First-principles data

tetradymite (Bi₁₄Te₁₃S₈), at 300 K; r2SCAN+rVV10; frequency below which heat is carried in 100 nm grains (50%) 22 cm-1; frequency below which heat is carried in 100 nm grains (90%) 51 cm-1
Ba2Zr3S8 [C2/m], at 300 K; r2SCAN+rVV10; frequency below which heat is carried in 100 nm grains (50%) 42 cm-1; frequency below which heat is carried in 100 nm grains (90%) 142 cm-1
TiPb₃O₅ [P2₁], at 300 K; r2SCAN meta-GGA; frequency below which heat is carried in 100 nm grains (50%) 30 cm-1; frequency below which heat is carried in 100 nm grains (90%) 326 cm-1
GaCrF6 [R-3], at 300 K; r2SCAN+U; frequency below which heat is carried in 100 nm grains (50%) 100 cm-1; frequency below which heat is carried in 100 nm grains (90%) 256 cm-1